Formula & Symmetry & Case & Functional & Remark & Result \\
\hline
B$_2$S$_2$Te & I4$_1$md & external pressure of 1.5 GPa & DFT-PBE & - & calculated lowest direct band-gap energy E$_{dir}$ 1.835 eV \\
L12 MgAg$_3$ & Pm-3m & - & DFT-PBE & doubtful & avg. Fermi velocity v$_F$ 12.02 10⁵ m/s \\
Ca2AlTaO6 & P4/mmm & - & revTPSS & - & average volume per atom 12 Å3/atom \\
HfSSe & C2/m & - & PET-MAD-S 1.6+D3(BJ) (machine-learned potential) & without LO-TO splitting & highest optical phonon frequency at Γ 306 cm⁻¹ \\
NiCo$_2$Si$_6$ & I4/mmm & under biaxial strain of +2.4% in the (001) plane & GFN1-xTB (tight binding) & - & wavenumber of the lowest-lying optical phonon at the Brillouin zone centre (negative if imaginary) -46.56 cm⁻¹ \\
MoTiSi & P-62m & - & DFT-PBEsol & - & heat of formation -0.6 eV/atom \\
NbHfS$_4$ & - & two-dimensional structure, biaxial strain ε$_∥$ = -1% & WC & - & DOS near E$_F$ (about ±0.2 eV) 0.371 states/eV per atom \\
Al$_6$PtCo & P-6m2 & - & PET-OMat-S (machine-learned potential) & - & wavenumber of the lowest-lying optical phonon at the Brillouin zone centre (negative if imaginary) -74.33 cm⁻¹ \\
CdZn3SeTe3 & P3m1 & at 3 GPa & DFT-PBEsol & - & calculated energy gap 0.3 eV \\
GeSi$_5$N$_8$ & I-4 & under biaxial strain of +1% in the (110) plane & GFN1-xTB (tight binding) & doubtful & hole effective mass (harmonic mean over directions) 2.602 m_e \\
Bi$_2$GaZnHg & P2/m & - & DFT-PBE & - & average volume per atom 29 Å3/atom \\
PtSTe & R3m & - & PBE+D3(BJ) & doubtful & DOS near E$_F$ (about ±0.2 eV) 0.598 states/eV per atom \\
CsLiMoS4 & F-43m & - & DFT-PBEsol & - & electron effective mass m* 3.11 m_e \\
ScNbSi2 & Pmn21 & -1.2% biaxial strain in the (010) plane & PET-MAD-S 1.6 (machine-learned potential) & - & wavenumber of the lowest-lying optical phonon at the Brillouin zone centre (negative if imaginary) 151.3 cm⁻¹ \\
ZnCdTe$_2$ & P-4m2 & -0.8% uniaxial deformation along [001] & DFT-PBE & doubtful & low-frequency dielectric constant 13 \\
PtNiGeSi & Pmn21 & - & DFT-PBE & - & unit-cell edge length a 3.534 Å; lattice parameter b 5.593 Å; c-axis length 5.927 Å; calculated density 10.05 g/cc; mean nearest-neighbour distance 2.425 Å; shortest Ni–neighbor distance in the first coordination shell 2.395 Å \\
CdCl2 & - & sheet & PET-OMAD-S (machine-learned potential) & - & average in-plane Young's modulus of the sheet 26.90 N/m \\
SiGe & R3m & under biaxial strain of -3% in the (11-20) plane & DFT-PBEsol & - & unit-cell edge length a 3.851 Å; c-axis length 37.24 Å; calculated density 4.099 g/cc; mean nearest-neighbour distance 2.336 Å; shortest Ge–neighbor distance in the first coordination shell 2.344 Å; distance from germanium to the furthest atom in its first coordination sphere 2.407 Å \\
CoPtCu6 & P-6m2 & - & DFT-PBEsol & - & DOS near E$_F$ (about ±0.2 eV) 0.848 states/eV per atom; degree of spin polarisation around E$_F$ -59.68 %; maximum local spin moment 1.447 μB \\
TiS$_2$ & P-3m1 & under biaxial strain of +3% in the (0001) plane & DFT-PBEsol & doubtful & DOS near E$_F$ (about ±0.2 eV) 0.160 states/eV per atom \\
Ti$_4$HfSe$_{10}$ & P-3m1 & - & DFT (LDA) & - & average volume per atom 20 Å3/atom \\
In$_3$As$_2$Sb & Cm & - & DFT-PBEsol & - & heat of formation -0.1 eV/atom \\
Mg4Ta2Se9 & P-3c1 & - & DFT-PBEsol & - & calculated density 5.688 g/cc; mean nearest-neighbour distance 2.561 Å; unit-cell edge length a 6.611 Å; c-axis length 18.05 Å; mean Se-site bond distance (CN = 4) 2.658 Å \\
SnSiC$_2$ & P6$_3$mc & - & PET-OMat-S (machine-learned potential) & - & modulus of rigidity (Hill average) 114.3 GPa; Hill Young's modulus E$_H$ 275.9 GPa; elastic constant C$_{11}$ 319.9 GPa; elastic constant C$_{12}$ 85.82 GPa; elastic constant C$_{13}$ 52.75 GPa; elastic constant C$_{33}$ 391.0 GPa \\